Computed values

* (-111)-oriented monoclinic HfO2 after surface hydroxylation (2.3 × 10¹⁴ terminal and 2.3 × 10¹⁴ bridging OH groups/cm²), surface Hf atom (bonded to 6 O, and to N of the adsorbate; 1.5 Å below the adsorbate-free surface's top heavy atom) beside intact adsorbed SiMe2(NMe2)2, areal coverage of 0.76 per square nanometer: HSE06 ΔSCF on r2SCAN+rVV10 geometries (remark: its lab check passed, but had no case like this; less sure for a transition metal in a compound) hafnium 4f7/2 core-electron binding energy shift (ΔCEBE) from the same level in the substrate 0.27 eV
* α-cristobalite SiO2(101) with 4.9 Q³ silanols/nm², Hf atom (in C6H19BHfN3O2; bonded to 3 N and O, and to O of the surface) of the adsorbed product of the step B-O-H* + Hf(NMe2)4 → B-O-Hf(NMe2)3* + HNMe2 (earlier: BCl3 binds at O-H and loses Cl as HCl, then H2O replaces the grafted group's Cl with OH, releasing HCl (twice)), areal coverage of 0.61 per square nanometer: PBEsol ΔSCF on r2SCAN+rVV10 geometries (remark: not checked against measurements; the product may have lower forms; less sure for a transition metal in a compound) change in hafnium 4f7/2 binding energy from Hf bound to 4 N in tetrakis(dimethylamino)hafnium gas 0.63 eV
* hydroxylated α-Al2O3(0001), with 15.3 bridging OH per nm², Hf atom (in Cl3Hf; bonded to 3 Cl, and to 3 O of the surface) of the adsorbed product of the step O-H* + HfCl4 → O-HfCl3* + HCl, coverage 0.73 per nm²: HSE06 ΔSCF on r2SCAN+rVV10 geometries (remark: not checked against measurements; the product may have lower forms; less sure for a transition metal in a compound) Hf 4f7/2 XPS peak shift in binding energy, referenced to Hf with 4 bonded Cl neighbours in HfCl4 vapour -3.19 eV